Calculated properties

1. the reaction Ru(dmbd)* → Ru(CH3C(CH2)C(CH2)CH2)* + H* on Ru(10-15), dmbd: 2,3-dimethylbutadiene: RPBE//rev-vdW-DF2 (remark: the barrier may be too low, as DFT didn't follow the whole path) Ea from the adsorbed reactant 0.44 eV
2. SiHN(CH3)2* → N(CH3)2* + SiH* on Mo(321): optB88-vdW//rev-vdW-DF2 (remark: the same calculation in rev-vdW-DF2 missed its lab check; further bonds break past the saddle) Ea from the adsorbed reactant 0.23 eV
3. HCN dissociation to CH + N on Ir(111) with 5.8 preadsorbed CH per nm², A = 1.03 nm²: RPBE//rev-vdW-DF2 Ea from the adsorbed reactant 1.36 eV, reverse barrier referenced to the products adsorbed separately 1.78 eV, transition-state energy referenced to the vapor-phase reactant 1.14 eV, coverage-induced shift of the transition-state energy from its clean-surface value, both relative to the gas phase 0.90 eV
4. reaction Rh(cod)(Cp)* → Rh(cyclo[CH2CH2CHCHCH2CHCHCH])(Cp)* + H* on Rh(111), cod: 1,5-cyclooctadiene: optB88-vdW//rev-vdW-DF2 (remark: the same calculation in rev-vdW-DF2 missed its lab check) Ea from the adsorbed reactant 0.77 eV, transition-state energy referenced to the vapor-phase reactant -0.73 eV